First-principles data

α-cristobalite SiO2(101) with 4.9 single silanols per nm², band of the O-H stretch of weakly hydrogen-bonded OH bonded to Si (the lower in wavenumber of 2 such; one mode per cell) at the reacting site after the step O-MoOCl3* + H2O → O-MoOCl2(OH)* + HCl (earlier: MoOCl4 binds at O-H and loses Cl as HCl), 1.6 nm² cell by rev-vdW-DF2 (remark: such values missed their lab check in r2SCAN+rVV10; the product may have lower forms) => harmonic frequency ω 3527 cm⁻¹
wurtzite GaN (P63mc), As(N)–Be(i) pair, charge +2, Cs symmetry, local vibrational mode: the 3rd highest of 7, mostly of atoms other than the defect's Be, in a phonon gap by RPBE at r2SCAN's lattice (remark: its lab check passed, but had no case like this) => harmonic frequency ω 497 cm⁻¹
pristine Mo(110), band of the in-plane vibration of H bonded to three Mo (the highest in wavenumber of 3 such; 2 modes per cell) at the reacting site after the step SiH2* → SiH* + H* (earlier: SiH4 dissociates at its bond to H, then the fragment gives H to the face), 1.1 nm² cell by rev-vdW-DF2 (remark: such values missed their lab check in r2SCAN+rVV10; the product may have lower forms) => intensity-weighted mean harmonic frequency 894 cm⁻¹
clean Si(001)-2×1, band of the rock of CH3 bonded to Ge (mixed with the scissor of GeH2 bonded to C and Si; the higher in wavenumber of 2 such; one mode per cell) at the reacting site after the step GeH3CH3(g) → GeH2CH3* + H* (at the two atoms of one dimer (bare Si and bare Si)), 2.4 nm² cell by r2SCAN+rVV10 (remark: the product may have lower forms) => harmonic frequency ω 872 cm⁻¹, harmonic frequency of the deuterated isotopologue (D replacing H) 663 cm⁻¹
wurtzite AlN, B(Al)–Sc(Al) pair, charge +1, Cs symmetry, local vibrational mode: the highest of 2, mainly a stretch of N-B by RPBE at r2SCAN's lattice => harmonic frequency ω 1042 cm⁻¹
cubic GaP, N(P)–H(i) pair, charge +1, C3v symmetry, local vibrational mode: the highest of 4, mainly a stretch of N-H by HSE06 at r2SCAN's lattice => vibrational wavenumber in the harmonic approximation using a cell with 64 sites and a single k point 3424 cm⁻¹
β-Si3N4(0001) surface terminated with 6.0 NH2 and 6.0 NH per nm², band of the rock of NH2 bonded to Si (mixed with the bend of CH bonded to two C and Ru; 2 modes per cell) at the reacting site after the step N-H* + Ru(EtCp)(dmpd) → N-Ru(EtCp)* + Hdmpd (dmpd = 2,4-dimethylpentadienyl), 1.5 nm² cell by PBEsol (remark: such values missed their lab check in r2SCAN+rVV10; the product may have lower forms) => intensity-weighted mean harmonic frequency 894 cm⁻¹
bare Ru(0001), band of the C-C stretch of CH3 bonded to C (2 modes per cell) at the reacting site before the step ZnEt* → Zn* + Et* (earlier: ZnEt2 dissociates at its bond to Et), 1.0 nm² cell by PBEsol (remark: such values missed their lab check in r2SCAN+rVV10) => intensity-weighted mean harmonic frequency 999 cm⁻¹
pristine Ir(111), band of the umbrella of CH3 bonded to Si (3 modes per cell) at the reacting site before the step SiMe3* → SiMe2* + Me* (earlier: SiMe3(NMe2) dissociates at its bond to NMe2), 1.0 nm² cell by PBEsol (remark: such values missed their lab check in r2SCAN+rVV10) => intensity-weighted mean harmonic frequency 1187 cm⁻¹
cubic Y2O3 (Ia-3), vacancy of O next to interstitial H, charge +1, C1 symmetry, local vibrational mode: the 3rd highest of 3 by r2SCAN (remark: the H fills the vacancy) => harmonic frequency ω 854 cm⁻¹
clean (-111) surface of HfO2 in the monoclinic phase, band of the Mo-Cl stretch of Cl bonded to Mo (one mode per cell) at the reacting site after the step MoCl5 → MoCl4* + Cl*, 1.3 nm² cell by r2SCAN+rVV10 (remark: such values missed their lab check in r2SCAN+rVV10; the product may have lower forms) => harmonic frequency ω 423 cm⁻¹
(2×1)-reconstructed Ge(100) surface with each dimer capped by one SH and one H and all SH on the same side of the row, band of the bend of GeH bonded to three Ge (8 modes per cell) at the reacting site after the step S-H* + HfCl4 → S-HfCl3* + HCl, 1.3 nm² cell by rev-vdW-DF2 (remark: the product may have lower forms) => intensity-weighted mean harmonic frequency 517 cm⁻¹
La2O3(0001) (hexagonal, hydroxylated, 10.0 OH/nm²), band of the O-H stretch of OH bonded to three La (7 modes per cell), 1.2 nm² cell by rev-vdW-DF2 (remark: such values missed their lab check in r2SCAN+rVV10; one of several forms of this termination) => intensity-weighted mean harmonic frequency 3672 cm⁻¹
corundum (Al2O3), C(Al)–V(Al) pair, charge +2, C1 but nearly C3 symmetry, local vibrational mode: the 3rd highest of 3, mostly of atoms other than the defect's C by PBEsol at r2SCAN's lattice (remark: its lab check passed, but had no case like this; the ground state's spin is unsure) => harmonic frequency ω 1082 cm⁻¹
pristine Au(111), band of the rock of CH3 bonded to Si (the highest in wavenumber of 3 such; 3 modes per cell) at the reacting site after the step SiMe3(NMe2) → SiMe3* + NMe2*, 1.2 nm² cell by r2SCAN+rVV10 (remark: such values missed their lab check in r2SCAN+rVV10; the real surface's full reconstruction is left out; the product may have lower forms) => intensity-weighted mean harmonic frequency 824 cm⁻¹, harmonic frequency of the deuterated isotopologue (D replacing H) 673 cm⁻¹